DFT results

Ti$_5$ZrN$_6$ (space group P$\bar{3}$m1) by PET-OMAD-S (machine-learned potential) → volume 9.7 Å³/atom
Ir$_2$MoHf$_3$ (space group Cmmm) by r2SCAN meta-GGA → volume 17.5 Å³/atom
tin triphosphide (space group Pmm2) by DFT (PBEsol) (remark: without LO-TO splitting) → highest zone-center phonon frequency 331 cm-1
NaScSSe (space group R3m), at the lattice parameters of ScAgSSe by optB88-vdW → computed smallest direct gap 2.128 eV
Ga4AlP3Sb2 (space group R3m), on the lattice of Ga4AlAs3Sb2 by r2SCAN meta-GGA (remark: without LO-TO splitting) → highest zone-center phonon frequency 411 cm-1
MoRe$_2$S$_4$Se$_2$ (space group P$\bar{6}$m2) by optB86b-vdW → computed band gap 0.00 eV
hexagonal Gd2O3 (space group P-3m1), +2.25% shear strain between [1-100] and [0001] by DD-r²SCANH → net magnetic moment 2.80 μB/atom
InAu$_2$Ca (space group Fm$\bar{3}$m) by r2SCAN meta-GGA → elastic constant C44 20.63 GPa, Poisson's ratio (Hill average) 0.388, longitudinal speed of sound in a polycrystal 2.983 km/s, transverse speed of sound in a polycrystal 1.278 km/s, elastic Debye temperature 155.0 K